Calculated properties

clean (100)-oriented TiN surface, surface Ti atom (bonded to 5 N, and to O of the adsorbate; 0.1 Å below the adsorbate-free surface's top heavy atom) beside intact adsorbed AlMe2(OiPr), coverage 0.86 per nm²; r2SCAN+rVV10; Ti-N bond length (min) 2.03 Å; max. Ti-N bond distance 2.24 Å; surface–adsorbate Ti–O bond length 2.10 Å